Crystal & Space group & Theory & Volume [Å³/atom] \\
\hline
KCuTe2 & P4/nmm & r2SCAN+rVV10 & 28.7 \\
Nb3Re3Si2P & P-62m & PBE & 15.0 \\